NiAs-type RhTe (10$\bar{1}$0) on cubic GaAs (110); r2SCAN+rVV10 with HSE06 band edges (remark: this method failed a lab check: a barrier's change between two metals on one substrate); n-type barrier height: 0.70 eV; p-type barrier height: 0.61 eV
Pmn21 WTe2(001) on I4122 CdAs2(100); r2SCAN+rVV10 (remark: this method failed a lab check: work of separation); work of separation: 0.35 J/m2
I-42d AgAlSe2(101) on Pbcn Rh2S3(100); r2SCAN+rVV10 with HSE06 band edges; VBO (AgAlSe$_{2}$ relative to Rh$_{2}$S$_{3}$): -0.40 eV; CBO (AgAlSe$_{2}$ relative to Rh$_{2}$S$_{3}$): 0.77 eV
film of L12 NbRh$_{3}$ (100) on D0a TaNi$_{3}$ (010); r2SCAN+rVV10; work of separation: 4.90 J/m2; shortest interatomic distance across the interface: 2.30 Å; work function of NbRh$_{3}$ minus that of TaNi$_{3}$: 0.12 eV
P-3m1 Ca(OH)2(0001) on Im-3m Ta(110); r2SCAN+rVV10 (remark: an idealized interface; this method failed its lab check); inverse interface capacitance 1/C$_{i}$ (ions frozen): -2.5 m²/F; clamped-ion EOT penalty: -0.9 Å
interface of In$_{0.25}$Al$_{0.0625}$Ga$_{0.6875}$Sb with Al$_{x}$Ga$_{1-x}$Sb (x = 0.125), strained to AlAs$_{0.3125}$Sb$_{0.6875}$ (001); HSE06+SOC; CBO (Al$_{0.125}$Ga$_{0.875}$Sb relative to In$_{0.25}$Al$_{0.0625}$Ga$_{0.6875}$Sb): 0.146 eV; VBO (In$_{0.25}$Al$_{0.0625}$Ga$_{0.6875}$Sb relative to Al$_{0.125}$Ga$_{0.875}$Sb): 0.112 eV; theoretical band gap E$_{g}$ of In$_{0.25}$Al$_{0.0625}$Ga$_{0.6875}$Sb: 0.528 eV; theoretical band gap E$_{g}$ of Al$_{0.125}$Ga$_{0.875}$Sb: 0.785 eV
film of orthorhombic HfSi (001) on tetragonal Nb$_{3}$B$_{2}$ (100); r2SCAN+rVV10; work of separation: 3.69 J/m2; shortest interatomic distance across the interface: 2.08 Å; work function of HfSi minus that of Nb$_{3}$B$_{2}$: 0.36 eV
P in place of Si at the interface of C49-TiSi2(131) on Si(111), 1.3×10¹⁴ per cm²; HSE (remark: an idealized interface; the same calculation in r2SCAN failed its lab check); E(Si site, interior of Si) − E(main interface site): 1.30 eV; dopant energy on the Si lattice site in the third Si atomic layer from the interface, relative to the primary interface site: 0.57 eV; total energy with the impurity replacing Si in the first atomic layer of Si minus that with it at the main interface site: 0.00 eV; impurity energy on the silicon sublattice deep inside C49-TiSi$_{2}$, measured from the main interface site: 0.97 eV
interface of CdS$_{1-x}$Te$_{x}$ (x = 0.4375) with ZnTe, strained to GaSb (001); HSE06+SOC; CBO (ZnTe relative to CdS$_{0.5625}$Te$_{0.4375}$): 1.105 eV; VBO (CdS$_{0.5625}$Te$_{0.4375}$ relative to ZnTe): -0.455 eV; theoretical band gap E$_{g}$ of CdS$_{0.5625}$Te$_{0.4375}$: 1.308 eV; theoretical band gap E$_{g}$ of ZnTe: 1.959 eV
cubic CoAl (110) on cubic AlP (110); r2SCAN+rVV10 with HSE06 band edges (remark: this method failed a lab check: a barrier's change between two metals on one substrate); n-type barrier height: 0.26 eV; p-type barrier height: 2.00 eV
film of tetragonal Ti$_{5}$Si$_{4}$ (001) on X$_{1}$-La$_{2}$SiO$_{5}$ (010); r2SCAN+rVV10 (remark: this method failed a lab check: work of separation); work of separation: 1.49 J/m2
film of layered antiperovskite Na$_{4}$OI$_{2}$ (001) on tetragonal InGaAs$_{2}$ (100) [zincblende (110)]; r2SCAN+rVV10; work of separation: 0.20 J/m2; shortest interatomic distance across the interface: 3.47 Å; interfacial dipole: -0.41 eV
P63/mmc Ti3SiC2(0001) on Pmc21 InGaN2(100) [wurtzite (11-20)]; r2SCAN+rVV10; shortest interatomic distance across the interface: 1.95 Å; interfacial dipole: 1.08 eV
single-layer WSSe (S side down) on a WSi$_{2}$ (110) electrode; r2SCAN+rVV10; rigid work of separation: 0.899 J/m2; height of the monolayer above the substrate surface: 2.638 Å; WF of the contact: 4.304 eV; vacuum-level shift ΔE$_{vac}$ upon sheet adsorption: -0.546 eV
amorphous SiO2/largely crystalline HfO2 with an oxide layer of 50% Pa and 50% Ta, at 3.6×10¹⁴ cations/cm²; r²SCAN (remark: a learned potential made the glass; this method failed its lab check); threshold voltage shift ΔV$_{th}$: -0.216 V; added thickness: 1.672 Å; (E − E$_{crystalline}$ oxide) per cation: 0.314 eV
film of PdSn$_{4}$ on 6H-SiC (000$\bar{1}$); r²SCAN; interfacial energy γ: 1.43 J/m2
interface of KNb$_{x}$Sb$_{1-x}$O$_{3}$ (x = 0.25) with YGa$_{x}$Lu$_{1-x}$O$_{3}$ (x = 0.25), strained to LaScO$_{3}$ (001); a dielectric-dependent hybrid+SOC (remark: this method failed a lab check: barrier for electrons); CBO (YGa$_{0.25}$Lu$_{0.75}$O$_{3}$ relative to KNb$_{0.25}$Sb$_{0.75}$O$_{3}$): 3.943 eV
interface between Al$_{3}$Sc (111) and K-ended KMgF$_{3}$ (001); r2SCAN+rVV10 with HSE06 band edges (remark: the interface didn't stay intact); n-type barrier height: 3.33 eV
Y5Ge3 on CdZnTe2(001); r2SCAN with HSE06 band edges (remark: this method failed its lab check); n-type barrier height: 0.21 eV; p-type barrier height: 1.26 eV
crystalline Pt3W on amorphous ZrO2 with 7 O/nm² between them; r²SCAN (remark: a learned potential made the glass; this method failed its lab check); gate electrode EWF: 5.634 eV
chlorine on an interstitial interface site of a NiGe(101) film on Ge(111), 1.79×10¹⁴ cm⁻²; HSE (remark: another sort of site lies lower; a lone dopant may differ; an idealized interface; the same calculation in r2SCAN failed its lab check); interstitial site energy in the bulk-like region of Ge, referenced to the main interfacial site: 2.53 eV; energy on the Ge site in the first atomic layer of NiGe relative to the main interface site: -0.50 eV; interstitial site energy at the interface, referenced to the main interface site: 0.00 eV; interstitial site energy in the bulk-like region of NiGe, referenced to the main interfacial site: 3.80 eV
interface between Ni (111) and Ta$_{2}$O$_{5}$ (110); r2SCAN+rVV10 (remark: this method failed a lab check: a work of adhesion's change between two substrates); work of separation: 1.41 J/m2; W$_{adh}$ (upper limit 2 × metal surface energy): 1.41 J/m2; θ$_{c}$: 115 °
R-3m PtCoO2(01-12) on P42/ncm AuBr(001); r2SCAN+rVV10 with HSE06 band edges (remark: this method failed a lab check: a barrier's change between two metals on one substrate); n-type barrier height: 1.36 eV; p-type barrier height: 1.14 eV
interface of GaN with In$_{0.1875}$Al$_{0.6875}$Ga$_{0.125}$N, strained to GaN (0001); HSE06+SOC (remark: this method failed a lab check: barrier for holes); VBO (GaN relative to In$_{0.1875}$Al$_{0.6875}$Ga$_{0.125}$N): 0.324 eV